{"formula": "NbMo3B4", "sg": "Amm2", "xc": "DFT (r2SCAN)", "energy of formation [eV per atom]": -0.60}